{"formula": "Ba2CaBi2", "sg": "Cmc21, #36", "case": "H at an interstitial site, Δμ at the growth limit of lowest defect ΔH_f", "xc": "r2SCAN+rVV10 with HSE06 band edges", "charge-state +1 formation energy (E_F at the VB maximum) [eV]": 0.81, "charge-state -1 formation energy (E_F at the VB maximum) [eV]": 1.65}